Task: estimate the PBE result for the (110) surface of RhCoAl2 [P4/mmm] (8.3 Å film).
Answer: mean nearest-neighbour (NN) spacing 2.477 angstrom, film thickness measured between the outermost atomic centers 6.341 angstrom and smallest interatomic separation 2.403 angstrom

Q: What does PBE give for the (001) face of orthorhombic Ta2NbC3 [Immm] (9.5-Å-thick slab)?
A: The mean nearest-neighbour (NN) spacing is 2.174 angstrom, the film thickness measured between the outermost atomic centers is 7.955 angstrom and the smallest interatomic separation is 2.100 angstrom.

Q: What does PBEsol give for a (0001) slab of Cu3Sn (~8 Å thick, outermost Sn replaced by Ga)?
A: The mean nearest-neighbour (NN) spacing is 2.585 angstrom, the height difference Δz between the highest and lowest atoms is 6.377 angstrom and the shortest interatomic distance between a substituted site and the remainder of the film is 2.687 angstrom.

Task: estimate the PBEsol result for the (111) face of Au (11.8-Å-thick slab).
Answer: mean nearest-neighbour (NN) spacing 2.884 angstrom, film thickness measured between the outermost atomic centers 9.467 angstrom and smallest interatomic separation 2.883 angstrom